DFT results

Within r2SCAN meta-GGA, an O atom (neighbours Ga at 1.82 Å (which has 3 O), Ga at 1.82 Å (5 O), In at 2.54 Å (6 O); 2.67 Å from the defect) at an O vacancy holding one H (charge -1; as H on metal; the missing O was bonded to 1 In and 2 Ga; nearest metals Ga at 1.7 Å, Ga at 1.8 Å, In at 2.5 Å, Ga at 3.4 Å and Zn at 3.4 Å) in a-InGaZnO4 (cooling rate 270 K/ps) (remark: not checked against measurements; a learned potential made the glass; metals trap two of the electrons, and in HSE06 such forms are almost never as stable as charge +1; includes a lasting rearrangement of the glass; without the cell's charged background, about 0.2 eV higher per unit of positive charge; with the core hole its sign may differ) is found to have an initial-state oxygen 1s core-electron binding energy minus its mean value in the film without defects of -0.32 eV and an initial-state chemical shift of the O 1s XPS binding energy from the same atom's defect-free value of -0.52 eV.
Within r2SCAN meta-GGA, an O atom (bonded to 2 In and 2 Zn; 2.43 Å from the defect) at interstitial H (charge +1; as a hydroxyl; nearest metals Zn at 2.4 Å, Zn at 2.5 Å, In at 2.6 Å, In at 2.7 Å and In at 2.9 Å) in amorphous In-Zn-O with In:Zn = 2:1 (remark: not checked against measurements; a learned potential made the glass; without the cell's charged background, about 0.2 eV higher per unit of positive charge; with the core hole its sign may differ) is found to have an initial-state oxygen 1s core-electron binding energy minus its mean value in the film without defects of -0.22 eV and an initial-state chemical shift of the O 1s XPS binding energy from the same atom's defect-free value of 0.15 eV.
Within r2SCAN meta-GGA, an O atom (bonded to 4 In; 3.21 Å from the defect) at an O vacancy (charge +2; the missing O was bonded to 2 In, 1 Ga and 1 Zn; nearest metals Zn at 2.1 Å, In at 2.4 Å, Ga at 2.5 Å, In at 2.7 Å and Zn at 3.3 Å) in amorphous phase of In-Ga-Zn-O with 3:1:1 cation stoichiometry (remark: not checked against measurements; a learned potential made the glass; includes a lasting rearrangement of the glass; without the cell's charged background, about 0.2 eV higher per unit of positive charge; with the core hole its sign may differ) is found to have an initial-state oxygen 1s core-electron binding energy minus its mean value in the film without defects of 0.35 eV and an initial-state chemical shift of the O 1s XPS binding energy from the same atom's defect-free value of 0.17 eV.
Within r2SCAN meta-GGA, an O atom (bonded to 2 In, 1 Ga and 1 Zn; 3.78 Å from the defect) at interstitial H (charge -1; as a hydroxyl; nearest metals Zn at 2.3 Å, Ga at 2.4 Å, Ga at 2.4 Å, In at 2.8 Å and In at 2.9 Å) in amorphous phase of In-Ga-Zn-O with 2:2:1 cation stoichiometry (remark: not checked against measurements; a learned potential made the glass; it may ionize in a larger cell; metals trap two of the electrons, and in HSE06 such forms are almost never as stable as charge +1; without the cell's charged background, about 0.2 eV higher per unit of positive charge; with the core hole its sign may differ) is found to have an initial-state oxygen 1s core-electron binding energy minus its mean value in the film without defects of -0.01 eV and an initial-state chemical shift of the O 1s XPS binding energy from the same atom's defect-free value of -0.30 eV.
Within r2SCAN meta-GGA, an O atom (bonded to 4 Zn; 3.20 Å from the defect) at interstitial H (charge +1; as a hydroxyl; nearest metals Zn at 2.4 Å, Zn at 2.5 Å, Zn at 2.6 Å, Zn at 2.6 Å and Zn at 2.7 Å) in amorphous In-Zn-O with In:Zn = 1:5 (remark: not checked against measurements; a learned potential made the glass; includes a lasting rearrangement of the glass; without the cell's charged background, about 0.2 eV higher per unit of positive charge; with the core hole its sign may differ) is found to have an initial-state oxygen 1s core-electron binding energy minus its mean value in the film without defects of 0.21 eV and an initial-state chemical shift of the O 1s XPS binding energy from the same atom's defect-free value of 0.01 eV.
Within r2SCAN meta-GGA, an O atom (bonded to 1 In and 2 Ga; 3.76 Å from the defect) at interstitial H (charge -1; as a hydroxyl; nearest metals Ga at 2.4 Å, Ga at 2.5 Å, In at 2.7 Å, In at 2.7 Å and Ga at 2.7 Å) in amorphous In-Ga-O with In:Ga = 1:1 (remark: not checked against measurements; a learned potential made the glass; metals trap two of the electrons, and in HSE06 such forms are almost never as stable as charge +1; includes a lasting rearrangement of the glass; without the cell's charged background, about 0.2 eV higher per unit of positive charge; with the core hole its sign may differ) is found to have an initial-state oxygen 1s core-electron binding energy minus its mean value in the film without defects of 0.13 eV and an initial-state chemical shift of the O 1s XPS binding energy from the same atom's defect-free value of 0.07 eV.
Within r2SCAN meta-GGA, an O atom (bonded to 1 In and 3 Zn; 3.49 Å from the defect) at an O vacancy holding one H (charge -1; as H on metal; the missing O was bonded to 1 Ga and 2 Zn; nearest metals Zn at 1.6 Å, Zn at 1.9 Å, Ga at 2.0 Å, Zn at 2.9 Å and Ga at 3.3 Å) in amorphous phase of In-Ga-Zn-O with 1:1:2 cation stoichiometry (remark: not checked against measurements; a learned potential made the glass; it may ionize in a larger cell; metals trap two of the electrons, and in HSE06 such forms are almost never as stable as charge +1; without the cell's charged background, about 0.2 eV higher per unit of positive charge; with the core hole its sign may differ) is found to have an initial-state oxygen 1s core-electron binding energy minus its mean value in the film without defects of -0.47 eV and an initial-state chemical shift of the O 1s XPS binding energy from the same atom's defect-free value of -0.26 eV.
Within r2SCAN meta-GGA, an O atom (of a hydroxyl; neighbours Zn at 2.04 Å (which has 4 O), In at 2.23 Å (5 O), In at 2.41 Å (4 O); H at 0.984 Å; 0.98 Å from the defect) at interstitial H (charge -1; as a hydroxyl; nearest metals Zn at 2.6 Å, In at 2.7 Å, In at 2.7 Å, Zn at 2.9 Å and In at 2.9 Å) in amorphous phase of In-Ga-Zn-O with 2:1:2 cation stoichiometry (remark: not checked against measurements; a learned potential made the glass; it may ionize in a larger cell; metals trap two of the electrons, and in HSE06 such forms are almost never as stable as charge +1; without the cell's charged background, about 0.2 eV higher per unit of positive charge; with the core hole its sign may differ) is found to have an initial-state oxygen 1s core-electron binding energy minus its mean value in the film without defects of 0.65 eV and an initial-state chemical shift of the O 1s XPS binding energy from the same atom's defect-free value of 0.07 eV.
An O atom (bonded to 1 In and 3 Zn; 3.10 Å from the defect) at interstitial H (charge -1; as a hydroxyl; nearest metals Zn at 2.4 Å, In at 2.4 Å, In at 2.8 Å, Zn at 3.0 Å and In at 3.0 Å) in amorphous In-Zn-O with In:Zn = 1:2 was studied in r2SCAN meta-GGA (remark: not checked against measurements; a learned potential made the glass; it may ionize in a larger cell; metals trap two of the electrons, and in HSE06 such forms are almost never as stable as charge +1; without the cell's charged background, about 0.2 eV higher per unit of positive charge; with the core hole its sign may differ), where its initial-state oxygen 1s core-electron binding energy minus its mean value in the film without defects equals 0.55 eV and its initial-state chemical shift of the O 1s XPS binding energy from the same atom's defect-free value equals 0.13 eV.
Within r2SCAN meta-GGA, an O atom (bonded to 2 Ga and 1 Zn; to 3 Ga and 1 Zn without the defect; 2.23 Å from the defect) at an O vacancy holding one H (charge +1; as H on metal; the missing O was bonded to 2 Ga and 1 Zn; nearest metals Ga at 1.8 Å, Zn at 2.3 Å, Ga at 2.3 Å, Zn at 3.1 Å and Ga at 3.1 Å) in amorphous phase of In-Ga-Zn-O with 1:3:6 cation stoichiometry (remark: not checked against measurements; a learned potential made the glass; without the cell's charged background, about 0.2 eV higher per unit of positive charge; with the core hole its sign may differ) is found to have an initial-state oxygen 1s core-electron binding energy minus its mean value in the film without defects of 0.41 eV and an initial-state chemical shift of the O 1s XPS binding energy from the same atom's defect-free value of 0.31 eV.
An O atom (bonded to 3 In; 3.88 Å from the defect) at interstitial H (charge -1; as H on metal; nearest metals In at 1.9 Å, In at 1.9 Å, In at 2.4 Å, Zn at 2.7 Å and In at 3.0 Å) in amorphous phase of In-Ga-Zn-O with 10:1:1 cation stoichiometry was studied in r2SCAN meta-GGA (remark: not checked against measurements; a learned potential made the glass; usually not the lowest form at this charge; without the cell's charged background, about 0.2 eV higher per unit of positive charge; with the core hole its sign may differ), where its initial-state oxygen 1s core-electron binding energy minus its mean value in the film without defects equals 0.17 eV and its initial-state chemical shift of the O 1s XPS binding energy from the same atom's defect-free value equals 0.05 eV.
Within r2SCAN meta-GGA, an O atom (bonded to 3 Ga and 1 Zn; 2.93 Å from the defect) at an O vacancy (charge 0; the missing O was bonded to 1 In and 2 Ga; nearest metals Ga at 1.4 Å, In at 1.7 Å, Ga at 2.9 Å, Zn at 3.3 Å and Ga at 3.4 Å) in amorphous phase of In-Ga-Zn-O with 1:2:1 cation stoichiometry (remark: not checked against measurements; a learned potential made the glass; with the core hole its sign may differ) is found to have an initial-state oxygen 1s core-electron binding energy minus its mean value in the film without defects of 0.27 eV and an initial-state chemical shift of the O 1s XPS binding energy from the same atom's defect-free value of -0.20 eV.